Simulation summary

Mg2MnRuAl2 in No. 65 by optB86b-vdW (remark: doubtful: it includes the strain energy of another functional's geometry) => energy of mixing from MgRuAl and MgMnAl in the Pmmm structure -14.94 meV/atom